According to r²SCAN, RuCo3GeSi3 in R3 ((0001) biaxial strain, ε_∥ = -3%, ε_⊥ = 0) has a near-Fermi-level density of states (DOS, window half-width ≈ 0.2 eV) of 0.327 states/eV per atom, a spin polarization near E_F of -65.07 % and a largest single-site spin moment (m_max) of 0.386 Bohr magnetons.
At the LDA level, KRuBi2O6 in R3 ((0001)-plane biaxial strain: -1.2%) shows a near-Fermi-level density of states (DOS, window half-width ≈ 0.2 eV) of 0.548 states/eV per atom, a spin polarization near E_F of -19.44 % and a largest single-site spin moment (m_max) of 0.363 Bohr magnetons.